charge-neutral OV centre with a single back-site carbon in 3C-SiC under an applied strain of (−1, +1, +0.5)% | r²SCAN | ZPL position: 1.285 eV | Stark dipole Δμ$_{z}$: -0.972 D